fragmentation SiFN(CH$_3$)$_2$(a) → N(CH$_3$)$_2$(a) + SiF(a) on (210)-oriented HfSi with silicon termination (axis convention b < c < a); harmonic transition-state theory on optB88-vdW//rev-vdW-DF2 (remark: the same calculation in rev-vdW-DF2 missed its lab check on barriers; the saddle has no imaginary mode on a rigid slab); log10 of the forward rate constant in s⁻¹ (200 °C): 3.0; log10 of the forward rate constant in s⁻¹ (300 °C): 5.0; log10 of the forward rate constant in s⁻¹ (400 °C): 6.4; log10 of the backward rate constant in s⁻¹ (300 °C, per site at unit coverages): 9.8
fluorine-on-oxygen substitutional defect in amorphous indium-gallium-zinc oxide (In:Ga:Zn molar ratio of 5:1:3), O site originally coordinated by Ga (1.85 Å) and two Zn (1.94 and 1.95 Å); DD-PBE0 (remark: a learned potential made the glass; not checked against measurements; one site in one model; a lower form exists); Fermi level, counted upwards from the conduction band minimum, at which the ion takes two electrons and parts into a neutral O vacancy and a distant ion (charge +1): 0.77 eV
theta-Al$_2$O$_3$ (C2/m, No. 12), Hf-vacancy pair (HfAl–VAl), charge -1, spin 1/2, on the Al site with 4 O at a mean 1.77 Å and the Al site with 6 O at a mean 1.93 Å, about Cs symmetry, nucleus: Al with 6 O at 1.84 to 2.05 Å, 1.89 Å from the atom with the most spin, mean of 2 alike; DD-PBE0 on HSE06 geometries (remark: the isotropic part lacks core polarization); isotropic ²⁷Al hyperfine coupling a: -24.7 MHz; axial ²⁷Al hyperfine coupling b (A∥ = a + 2b): 1.19 MHz
layer of atomic F on the Si-terminated hexagonal MoSi2(10-11) surface, F areal density 9.8 atoms nm⁻²; rev-vdW-DF2 (remark: this method missed its lab check on pure metals; metastable, as a structure with a displaced host atom lies lower); mean adsorption energy per F atom (F taken from gaseous HF minus ½ H2, negative if exothermic): -1.21 eV
the gas-phase oxidative addition Ir(hfac)(CO) + CH3OH → IrH(CH3O)(hfac)(CO), hfac: hexafluoroacetylacetonate; transition-state theory with Eckart tunneling on PBE0-D3(BJ)//ωB97X-D3(BJ) (remark: the same calculation in ωB97M-V missed its lab check on rates; overstated, as the saddle lies below the reactants; may be far slower at low pressure); log10 of the rate constant in cm³ molecule⁻¹ s⁻¹ (100 °C, high-pressure limit): -9.4; log10 of the rate constant in cm³ molecule⁻¹ s⁻¹ (200 °C, high-pressure limit): -9.5; log10 of the rate constant in cm³ molecule⁻¹ s⁻¹ (300 °C, high-pressure limit): -10.0; log10 of the rate constant in cm³ molecule⁻¹ s⁻¹ (400 °C, high-pressure limit): -10.6
In-doped wurtzite CdSe (P6₃mc) with In on 1.39% of the Cd sites (2.4×10²⁰ cm⁻³), periodic doping, neutral charge state, lattice vectors held at pristine r2SCAN+rVV10 values, SOC off; TASK on r2SCAN geometries (remark: the same calculation in HSE06 missed its lab check); Fermi level above the valence band edge: 2.653 eV; rise of the absorption edge: 0.663 eV; optical effective mass of the electrons: 0.309 m_e; unscreened plasma energy: 1.04 eV
grain-boundary diffusion of Co along the (10$\bar{1}$2)[1$\bar{2}$10] symmetric tilt boundary of hcp Ru; r²SCAN (remark: this method missed its lab check; may depend on the cell's width); migration barrier of the Co interstitial or interstitialcy (along [10-1-1]): 2.48 eV
Mn_5 on clean RuAl(110), lowest-energy geometry found, no chemical reaction with the support; GGA-PBEsol (remark: the same calculation in r2SCAN+rVV10 missed its lab check); binding energy per atom against isolated adatoms (positive if bound): 0.20 eV; binding energy per atom against free atoms (positive if bound): 4.09 eV; energy to split into adsorbed clusters of 3 and 2 atoms: 0.66 eV
SiO2 on relaxed Si0.25Ge0.75(001), added F atom (bonded to 1 Ge at 1.75 Å; 1.0 Å into the amorphous SiO2 from the interface) at a Ge dangling bond (backed by two Ge and one Si) with added F (charge 0; 0.2 Å into the amorphous SiO2 from the interface) in a stack; r2SCAN ΔSCF on HSE06 geometries (remark: atoms' shifts narrowly missed their lab check; one small model of the interface; the alloy is an ordered stand-in); core-level F 1s binding energy (from the valence band maximum of Si0.25Ge0.75, calibrated to one measured line): 684.22 eV
2D SnSiS$_2$ (SnS prototype), top Si+S, bottom Sn+S, coherent P → −P switching at fixed lattice parameters, s the all-atom path length; r2SCAN+rVV10 (remark: not checked against measurements); polar displacement of the metals along the armchair axis at s = 0.33 Å: 0.51 Å; polar displacement of the metals along the armchair axis at s = 0.74 Å: 0.23 Å; polar displacement of the metals along the armchair axis at s = 1.14 Å: 0.14 Å; polar displacement of the metals along the armchair axis at s = 1.47 Å: 0.12 Å; polar displacement of the metals along the armchair axis at s = 1.91 Å: 0.15 Å; polar displacement of the metals along the armchair axis at s = 2.25 Å: 0.09 Å
NiAl (Pm-3m), randomly placed Pd atoms on Ni sites, 25.0 per 100 lattice sites, or 50% of the Ni sites, atoms at rest, averaged over directions; r2SCAN + Kubo-Greenwood on PBEsol geometries; residual resistivity: 3.7 μΩ cm; residual resistivity per defect concentration: 0.15 μΩ cm per % of sites
wurtzite ZnO (P6$_3$mc, No. 186), Ag-Al pair (AgZn–AlZn), charge +1, spin 1/2, about C1 symmetry, nucleus: Zn with 4 O at 1.95 to 2.03 Å, 3.35 Å from the atom with the most spin; r2SCAN on HSE06 geometries; quadrupole coupling eQVzz/h of ⁶⁷Zn: 7.46 MHz; net spin on the atom (in its Voronoi cell): 0.008 electrons